Calculated properties

Formula  Space group  Case  Method  Remark  Result
V12AuGa3  Pmmm, orthorhombic  197Au nuclear gamma resonance (NGR) spectrum  r²SCAN  -  quadrupolar splitting for Au 0.54 mm/s; electric field gradient (EFG) Vzz at gold nuclei 4.56 ×10²¹ V/m²; ηQ(Au) 0.85
ZrSe2  P63mc  at 300 K  r2SCAN+rVV10  -  median group velocity vg of the heat carriers 2.6 km/s
Mn3PtO8  R-3m, rhombohedral  -  r2SCAN+U+rVV10  -  √⟨u_c²⟩ of Mn at 298 K 0.088 Å; rms vibrational amplitude of manganese in a direction perpendicular to c at 298 K 0.055 Å; √⟨u_c²⟩ of Pt at 298 K 0.080 Å; rms vibrational amplitude of platinum in a direction perpendicular to c at 298 K 0.050 Å; √⟨u_c²⟩ of O at 298 K 0.088 Å; rms vibrational amplitude of oxygen in a direction perpendicular to c at 298 K 0.070 Å
ordered GaSb0.5As0.5  I-42d, tetragonal  Va_As  DD-RSH-CAM  further charges may be stable  (-1/+1) CTL above the VBM 0.32 eV; (-1/+1) CTL below the CBM 0.89 eV
Y20Ge12C  P2/m, monoclinic  -  r²SCAN  -  number of electrons per f.u. not assigned to any atom 0.65
Ba2GdTaO6  C2/m, monoclinic  -  r2SCAN+SOC  -  orbital moment μL of Gd for spins parallel to [1 0 0.57] 0.016 Bohr magnetons; orbital moment μL of Gd for spins parallel to [0.18 0 1] 0.016 Bohr magnetons
SrYCuTe3  Cmcm, orthorhombic  -  r2SCAN+SOC  The undoped crystal's own electrons and holes change the coefficient by 10 μV/K or more up to 10¹⁹ per cm³ at 900 K, and the second set's often at heavier doping and lower temperature too. Those values hang on the gap, and on giving electrons and holes the same relaxation time. r2SCAN usually makes a gap too narrow. HSE06 gives these bands a gap of 0.97 eV  intrinsic σ/τ along the a axis at 300 K 5.3e-06 ×10¹⁸ per Ω m s; b-axis electrical conductivity per relaxation time σ/τ of the undoped material at 300 K 1.7e-06 ×10¹⁸ per Ω m s
BaY2S4  Cmcm, orthorhombic  -  r2SCAN+rVV10 and r2SCAN  -  h⁺ polaron eff. mass 2.0 m_0
ordered Hf0.25Zr0.75O2  P1, triclinic  Nb_Hf  r2SCAN with HSE06 band edges  -  classical energy barrier for hole capture by multiphonon emission at charge 0 2.84 eV
Tl2PuS2Cl2  Cmcm, orthorhombic  -  r2SCAN+rVV10  -  computed bandgap energy 0.49 eV
TlAuBr3  Cmc21, orthorhombic  -  r2SCAN+rVV10  -  electric field gradient (EFG) Vzz at gold nuclei -21.4 ×10²¹ V/m²; ηQ(Au) 0.01; magnitude of the Au quadrupole coupling constant 283 MHz; highest-frequency Au NQR line 141 MHz
orthorhombic MgSiN2  -  -  r²SCAN  signs depend on the cell's orientation  frequency-doubling coefficient d32 -1.15 pm/V; frequency-doubling coefficient d33 -0.94 pm/V; frequency-doubling coefficient d31 -0.38 pm/V
PrMg2(110) [Fd-3m]/Y3Al5O12(110) [Ia-3d] stack  -  -  r2SCAN+rVV10  -  interfacial dipole shift 0.67 eV
Li2TaNbO6  R3, rhombohedral  Ti_Nb, optimal growth conditions for forming the defect  r2SCAN with HSE06 band edges  -  ΔHf (EF = E_VBM + Eg/2) 0.46 eV
RuIn3  P42/mnm  on the r2SCAN structure  G0W0 and the Wannier-Mott model, for the lowest exciton, which may be dark or indirect  estimated for the indirect exciton, with the direct one at 0.88 eV, and with the binding by the Wannier–Mott model  computed optical gap E_opt 0.47 eV
α-Ag3VO4  -  -  GW (G0W0@r2SCAN)  -  computed bandgap energy 2.19 eV
V2O5(001) [P21/m]/K3Bi(0001) [P63/mmc] interface  -  -  r2SCAN+rVV10 with HSE06 band edges  this method missed its lab check  conduction band lineup (V2O5 measured from K3Bi) 0.10 eV
CaYCuS3  Cmcm  holes  HSE06+SOC  -  thermoelectric power (TEP) at 900 K with doping of 1e+18 per cubic centimetre 713 uV/K; thermoelectric power (TEP) at 900 K with doping of 1e+19 per cubic centimetre 516 uV/K; thermoelectric power (TEP) at 900 K with doping of 1e+20 per cubic centimetre 322 uV/K; thermoelectric power (TEP) at 900 K with doping of 1e+21 per cubic centimetre 152 uV/K
C2H8MnN10  P21, monoclinic  -  r2SCAN+SOC  -  magnetocrystalline anisotropy coefficient 0.0018 MJ/m³; MCA energy 0.0023 meV per magnetic atom
Zr3Rh2IrZn3  P-62m, hexagonal  193Ir nuclear gamma resonance (NGR) spectrum  r²SCAN  -  quadrupolar splitting for Ir 2.23 mm/s; electric field gradient (EFG) Vzz at iridium nuclei 14.5 ×10²¹ V/m²; ηQ(Ir) 0.00
DyNi(SO4)(OH)3  Pnma, orthorhombic  300 K  r2SCAN+U  -  specific-heat-weighted anharmonic phonon linewidth in percent of frequency 2.7
Pd3Pt3Sn2  Pmmm, orthorhombic  -  r²SCAN  -  position of the lowest plasmon resonance 21.70 eV
LaNbO4  I41/a  V on Nb's site  r2SCAN with HSE06 band edges  further charges may be stable  (0/+2) CTL above the VBM 0.66 eV; (0/+2) CTL below the CBM 5.11 eV; acceptor ionization energy (-1/0) 4.29 eV; (-1/0) CTL below the CBM 1.48 eV; (-2/-1) CTL above the VBM 4.64 eV; (-2/-1) CTL below the CBM 1.14 eV
Y3NTe3  P21/c  -  r2SCAN+SOC  -  thermopower of the undoped material at 600 K assuming DOS-proportional scattering 1029 uV/K